Computed values

| crystal | space group | system | functional | remark | result |
|---|---|---|---|---|---|
| NH₂/NH-terminated amorphous Si₃N₄ (4.3 NH₂/nm², 4.3 NH/nm²) | - | reaction [C6H5S]* + MoCl5 → Cl* + [C6H5S]MoCl4 at a full inhibitor layer of benzenethiol (bound by PhSH + NH2* → C6H5S* + NH3; 3.4 per nm²), surface cell area 1.16 nm² | HSE06-D3(BJ)//r2SCAN+rVV10 | not checked against measurements; from a constrained structure, not a true saddle; its edge-sharing tetrahedra may be unusually reactive; one patch of a glass that a learned potential made; the slab has a lower form | transition-state energy referenced to the reactants at infinite separation 0.72 eV; E_a from the adsorbed state 1.36 eV |
| iridium | Fm3̄m | defect pair of titanium and off-center oxygen, each replacing one iridium atom,, supercell with 108 lattice sites | r2SCAN | this method missed its lab check on indium's pairs in Cu and Ag; may include binding to the vacancy beside O; the interaction reaches far, so further shells and periodic images may matter | binding energy E_b in the most energetically favorable arrangement identified (positive values indicate attraction) 0.824 eV |
| (CH₃)₃CNH₂/β-Mo₂N(001) (mixed Mo/N termination) | - | - | rev-vdW-DF2 | - | zero-point energy change on adsorption (ΔZPE) 0.04 eV; net QTAIM charge on the adsorbate 0.01 e; work function change upon adsorption at one adsorbate per 1.08 nm² -0.97 eV; largest harmonic frequency of the adsorbed species 3345 cm⁻¹ |
| uncovered (110) face of molybdenum | - | surface Mo atom (bonded to 10 Mo, and to N of the adsorbate; 0.2 Å above the adsorbate-free surface's top heavy atom; one of 3 alike) beside intact adsorbed HfCp(NMe2)3, coverage 0.89 × 10¹⁴ cm⁻² | r2SCAN+rVV10 | - | shortest Mo-Mo bond distance 2.65 Å; longest Mo–Mo bond 3.23 Å; Mo(surface)-N(adsorbate) bond distance 2.29 Å |
| I-substituted NbSi₂(101̄2) (Si-terminated, one Si → I, site depth 1.9 Å) | - | - | RPBE on rescaled rev-vdW-DF2 geometries | the same calculation in rev-vdW-DF2 missed its lab check on pure metals; metastable, as a structure with a displaced host atom lies over 1 eV lower | I_Si defect formation energy with chemical potentials fixed by gas-phase HI minus ½ H₂ for I and the elemental solid for Si 3.07 eV; ΔE_seg (this site minus the equivalent site at 4.1 Å depth) -0.63 eV |
| amorphous SiO2 with 4.1 OH per nm² | - | reaction O-SiH2(NEt2)* → O-SiH2(NHEt)* + CH2=CH2 (alkene elimination; following O-H* + SiH2(NEt2)2 → O-SiH2(NEt2)* + HNEt2; the grafted Si is bonded to one O of the surface), 1.45 nm² cell | rev-vdW-DF2//r2SCAN+rVV10 | not checked against measurements; one patch of a glass that a learned potential made | overall reaction energy, products separated 0.99 eV; reaction energy to infinitely separated products (best site among those sampled) 0.90 eV; pre-desorption reaction energy (to adsorbed products) 0.93 eV; desorption energy of the gaseous product 0.06 eV |
| magnesia | - | missing oxygen atom (V_O), charge +1, spin 1/2, about Oh symmetry, nucleus: O with 6 Mg at 2.10 to 2.11 Å, 3.57 Å from the atom with the most spin, mean of 24 alike | r2SCAN on HSE06 geometries | in a test radical the isotropic part was over 25% off the all-electron value | isotropic ¹⁷O hyperfine constant A_iso -0.79 MHz; anisotropic ¹⁷O hyperfine coupling constant b (A∥ = a + 2b) -0.10 MHz |
| Ge(100)-2×1 saturated with one OH and one H per dimer (OH groups aligned on one side of the row) | - | band of the Ge-O stretch of OH bonded to Ge (one mode per cell) at the reacting site before the step O-H* + MoO2Cl2 → O-MoO2Cl* + HCl, 1.3 nm² surface cell | PBEsol | not checked against measurements; rough, from few k-points | IR intensity per cell summed over both in-plane directions 47 km/mol |
| a single Mo adatom on two layers of pseudomorphic Cu on Ru(0001) | - | - | transition-state theory on RPBE with r2SCAN+rVV10's prefactor | not checked against measurements; the adatom is metastable, as it's lower once it enters or rearranges the surface; functionals disagree on its spin; the added element's arrangement is assumed; only a scale, as the barrier is under 3 kT | Γ_hop per path in the easiest direction at 25 °C 3.1e+12 s⁻¹; Γ_hop per path in the easiest direction at 100 °C 3.2e+12 s⁻¹; Γ_hop per path in the easiest direction at 250 °C 3.4e+12 s⁻¹; Γ_hop per path in the easiest direction at 400 °C 3.5e+12 s⁻¹ |
| dissociation of an isolated MoHF₄ molecule into MoHF₃ and F⁻ upon capture of a free electron | - | - | CCSD(T)//ωB97X-D3(BJ) | not checked against measurements | thermochemical threshold at 0 K 0.49 eV |
| reaction 3 Ir(CH2CHCH2)(CO)3(g) + 5/2 Si2H6(g) → Ir3Si5(s) + 3 CH3CHCH2(g) + 9 CO(g) + 6 H2(g) | - | - | r2SCAN+rVV10//rev-vdW-DF2 | this method missed its lab check, putting depositions too far uphill | reaction energy (electronic) -2.01 eV; ΔG_rxn (200 °C, each gas at 1 bar) -9.96 eV; ΔG_rxn (300 °C, each gas at 1 bar) -11.50 eV; ΔG_rxn (400 °C, each gas at 1 bar) -13.03 eV |
| single B-for-Si substitution 0.6 Å beneath the terminating Ni layer of δ-Ni₂Si(100) | - | c > a > b cell setting | BEEF-vdW on rescaled rev-vdW-DF2 geometries | the same calculation in rev-vdW-DF2 missed its lab check on pure metals; the clean slab may be magnetic | formation energy of substitutional B at the Si site relative to BH₃(g) − 3/2 H₂(g) and Si(s) 0.65 eV |